Compound	System	Method	Remark	ΔWF upon coating [eV]
unmodified copper (100)	ordered monolayer of the thiol C2H6S (R-SH → RS* + ½ H2, R = ethyl), molecular coverage 4.51 nm⁻², 2 per periodic cell	optB88-vdW on rev-vdW-DF2 geometries	this kind of calculation missed its lab check; without the metal adatoms that real thiolates bind; such changes were mostly too negative; noisy by about 0.05 eV	-1.29